DFT results

We ran HSE on BaSrSi in F-43m and found that its average electron effective mass is 1.02 m₀.